We ran r²SCAN+rVV10 on polar Pca2₁ Hf0.75Zr0.25O2 containing Al on 6.25% of cation sites together with compensating O-site vacancies on 1.56% of O sites (zero external stress, random alloy modelled by one Hf23Zr7Al2O63 SQS) (remark: not checked against measurements) and found that its polycrystalline bulk modulus in the Hill approximation is 202 GPa and its G_VRH is 93 GPa. When O-deficient, Ag-doped monoclinic Hf0.5Zr0.5O2 (P21/c), 6.25% of cation sites holding Ag and 4.69% of O sites empty for charge neutrality (zero external stress, random alloy modelled by one Hf15Zr15Ag2O61 SQS) is calculated with r²SCAN+rVV10 (remark: not checked against measurements), the polycrystalline bulk modulus in the Hill approximation is 187 GPa and the G_VRH is 86 GPa. When Pca2₁ Hf0.5Zr0.5O2 with 6.25% Y on cation sites and 3.12% H on anion sites (zero external stress, random alloy modelled by one Hf15Zr15Y2O62H2 SQS) is calculated with r2SCAN (remark: not checked against measurements), the polycrystalline bulk modulus in the Hill approximation is 208 GPa and the G_VRH is 106 GPa. When the polar Pca2₁ phase of HfO2 with 3.12 cat.% Al and 3.12 cat.% P (zero external stress, random alloy modelled by one Hf30AlPO64 SQS) is calculated with PBEsol (remark: not checked against measurements; a more distorted form of the stress-free polar phase is lower), the polycrystalline bulk modulus in the Hill approximation is 194 GPa and the G_VRH is 96 GPa. We ran r²SCAN+rVV10 on monoclinic (P21/c) HfO2 with C on 3.12% of the anion sites and compensating vacancies on 3.12% of the O sites (stress-free, Hf32C2O60 cell) (remark: not checked against measurements) and found that its polycrystalline bulk modulus in the Hill approximation is 218 GPa and its G_VRH is 101 GPa. We ran r²SCAN+rVV10 on Hf0.5Zr0.5O2:Ga,P (3.12 and 3.12 cat%, respectively) in the monoclinic P21/c phase (zero external stress, random alloy modelled by one Hf15Zr15GaPO64 SQS) (remark: not checked against measurements) and found that its polycrystalline bulk modulus in the Hill approximation is 214 GPa and its G_VRH is 89 GPa. We ran r2SCAN on polar orthorhombic (Pca21) HfO2 with Y on 6.25% of the cation sites and compensating vacancies on 1.56% of the O sites, with the dopants filling adjacent cation planes in turn, normal to the polar phase's b axis (stress-free, Hf30Y2O63 cell) (remark: not checked against measurements) and found that its polycrystalline bulk modulus in the Hill approximation is 209 GPa and its G_VRH is 108 GPa. We ran r²SCAN+rVV10 on O-deficient, Na-doped monoclinic ZrO2 (P21/c), 6.25% of cation sites holding Na and 4.69% of O sites empty for charge neutrality (zero external stress, random alloy modelled by one Zr30Na2O61 SQS) (remark: not checked against measurements) and found that its polycrystalline bulk modulus in the Hill approximation is 184 GPa and its G_VRH is 82 GPa. When polar orthorhombic (Pca21) Hf0.5Zr0.5O2 with Ca on 3.12% of the cation sites and Ta on 6.25% of the cation sites (stress-free, one quasi-random Zr15Hf14Ta2CaO64 cell) is calculated with r²SCAN+rVV10 (remark: not checked against measurements), the polycrystalline bulk modulus in the Hill approximation is 215 GPa and the G_VRH is 112 GPa. When the polar Pca2₁ phase of ZrO2 with 3.12 cat.% Al and 3.12 cat.% V (zero external stress, random alloy modelled by one Zr30AlVO64 SQS) is calculated with HSE06 (remark: not checked against measurements), the polycrystalline bulk modulus in the Hill approximation is 182 GPa and the G_VRH is 90 GPa. We ran PBEsol on the polar Pca2₁ phase of HfO2 with 6.25 cat.% Al and 3.12 cat.% W (zero external stress, random alloy modelled by one Hf29Al2WO64 SQS) (remark: not checked against measurements; uncertain, as one strain is very soft) and found that its polycrystalline bulk modulus in the Hill approximation is 197 GPa and its G_VRH is 103 GPa. When O-deficient, Li-doped monoclinic Hf0.5Zr0.5O2 (P21/c), 6.25% of cation sites holding Li and 4.69% of O sites empty for charge neutrality (zero external stress, random alloy modelled by one Hf15Zr15Li2O61 SQS) is calculated with r²SCAN+rVV10 (remark: not checked against measurements), the polycrystalline bulk modulus in the Hill approximation is 192 GPa and the G_VRH is 89 GPa. When O-deficient, Mg-doped monoclinic Hf0.25Zr0.75O2 (P21/c), 3.12% of cation sites holding Mg and 1.56% of O sites empty for charge neutrality (zero external stress, random alloy modelled by one Zr24Hf7MgO63 SQS) is calculated with r²SCAN+rVV10 (remark: not checked against measurements), the polycrystalline bulk modulus in the Hill approximation is 181 GPa and the G_VRH is 92 GPa.